First-principles data

formula & symmetry & system & method & result \\
\hline
SrCa2As2 & P-3m1 & -1.2% biaxial strain in the (0001) plane & PET-OMat-S (machine-learned potential) & E(ε) − E(0) 1.799 meV/atom; average in-plane stress (σ$_{xx}$ + σ$_{yy}$)/2 (tensile > 0) -0.788 GPa \\
Sn$_5$C$_3$Ge$_2$ & #119 & - & r2SCAN & near-Fermi-level density of states (DOS, window half-width ≈ 0.2 eV) 0.083 states/eV per atom \\